Calculated properties

O at the Σ5 (210)[001] symmetric tilt grain boundary in bcc Mo, 1.13 solute atoms per nm² by PBEsol (remark: the same calculation in r2SCAN missed its lab check) -> solute segregation energy from its most stable site in bulk Mo to the most favourable segregation site (negative for exothermic segregation) -2.55 eV
reaction of H2O2 with Si(OH)F-Si in aqueous solution (Si-Si bond oxidation, (100)-like edge of a Si10 cage cluster capped with H), 3 further explicit waters, etchant at 1 mol/L, multistep oxidation by LC-ωPBE-D3(BJ)/SMD//B3LYP-D4 (remark: this method missed its lab check) -> ΔG‡(25 °C, largest rise from reactants or any earlier minimum) 87.8 kJ mol⁻¹, lg(k/s⁻¹) per bond from Eyring theory at 25 °C and c(etchant) = 1 mol/L -2.6
the reaction CF2O* → CFO* + F* on Ir(211) by harmonic transition-state theory on RPBE//rev-vdW-DF2 -> log10 of the forward rate constant in s⁻¹ at 200 °C 8.8, log10 of the forward rate constant in s⁻¹ at 300 °C 9.5, log10 of the forward rate constant in s⁻¹ at 400 °C 10.0, lg(k_rev/s⁻¹) at 300 °C, site-normalised, unit coverages -0.6, log10 of the reactive uptake coefficient per gas-surface collision at T = 300 °C -3.9
NiAl (Pm-3m), (5 -1 1) surface, unreconstructed, vicinal to Al-ended (100), third lowest-energy edge termination in PBEsol at midway chemical potentials, whose least coordinated atom is Al with 4 neighbours, with 1 more Al atom per period than the crystal and its terraces would have by LDA on rescaled PBEsol geometries (remark: not checked against measurements) -> specific surface energy (chemical potentials midway between the pure elements' limits) 2.64 J/m^2
Se adatom on free-standing monolayer 2H-WS2 by dielectric-dependent range-separated hybrid r2SCAN (remark: depends on the cell's size; a charge is only barely stable; such values missed their lab check) -> trap level Et − Ev (1+/0) 0.06 eV, trap depth Ec − Et (1+/0) 2.87 eV, (+1/0) transition level referenced to vacuum -6.37 eV
8-formula-unit anatase TiO2 supercell with 1 Ce substituted for Ti, stress-free, space group Cmm2, the ideal anatase cell's axes a ≤ b by LDA (remark: not checked against measurements; functionals give different space groups; the cell is polar, so this may be a frozen ferroelectric's response; includes local shifts around the defects) -> ionic polarization P_ion (nominal charges) 8.2 μC/cm²
absorbed moisture (a single H2O, molecular or as two -OH groups) in amorphous indium-gallium-zinc oxide with a metal atom ratio of 2:1:2, at a site beside a void where it rests at charge 0 as two hydroxyls, with O bonded to In at 2.19 Å, Zn at 2.24 Å, In at 2.28 Å, and O bonded to Zn at 2.07 Å, Zn at 2.15 Å, In at 2.23 Å, Fermi level at the conduction band minimum, against water vapour by HSE06 (relaxed in HSE06) (remark: a learned potential made the glass; not checked against measurements, and a related check on crystals missed; without dispersion; one site in one model) -> energy required to form the defect in charge state 0 -0.57 eV
the Σ57 (227)[1-10] symmetric tilt grain boundary in CsCl-type RuAl by r2SCAN -> largest interstitial void radius, measured to the nearest nucleus 2.03 Å
gaseous GeMe2(tBu), name: (tert-butyl)dimethylgermanium by binary-encounter-Bethe (BEB) theory on Hartree-Fock orbitals with an ωB97M-V threshold (remark: not checked against measurements) -> total electron-impact ionization cross section Q_ion(50 eV) 19.4 Å², total electron-impact ionization cross section Q_ion(70 eV) 20.3 Å², total electron-impact ionization cross section Q_ion(100 eV) 19.5 Å², total electron-impact ionization cross section Q_ion(200 eV) 15.2 Å², total electron-impact ionization cross section Q_ion(500 eV) 8.72 Å², total electron-impact ionization cross section Q_ion(1000 eV) 5.25 Å²
Nb3Te4 (P63/m), r2SCAN structure by PBEsol (remark: without dispersion, so weakly bound layers or chains may lie too far apart) -> resistivity–mean free path product for transport along a, constant-λ approximation 228 ×10⁻¹⁶ Ω m², ρ₀λ product along c (constant mean free path approximation) 18.0 ×10⁻¹⁶ Ω m², product of bulk resistivity and electron mean free path ρ0λ (constant λ, conductivity averaged over directions) 46.7 ×10⁻¹⁶ Ω m²
Ni (Fm-3m), H trapped at a vacancy, ferromagnetic, vacancies in equilibrium, under 1 bar of H2, if no compound forms by RPBE (remark: not checked against measurements) -> log₁₀ ceq (dissolved H atoms per host atom, T = 100 °C) -20.2, log₁₀ ceq (dissolved H atoms per host atom, T = 400 °C) -12.3, log₁₀ ceq (dissolved H atoms per host atom, T = 800 °C) -8.5
amorphous In-Ga-Zn oxide (In:Ga:Zn = 1:1:2), O atom (of a hydroxyl; neighbours Zn at 1.93 Å (which has 4 O), Zn at 2.05 Å (5 O), Zn at 2.06 Å (4 O); H at 0.984 Å; 0.98 Å from the defect) at interstitial H (charge +1; as a hydroxyl; nearest metals Zn at 2.3 Å, Zn at 2.6 Å, Zn at 2.6 Å, In at 2.7 Å and In at 2.8 Å) by r2SCAN ΔSCF (remark: a learned potential made the glass; without the cell's charged background, about 0.2 eV higher per unit of positive charge) -> ΔBE(O 1s) relative to the O mean in the defect-free film 1.28 eV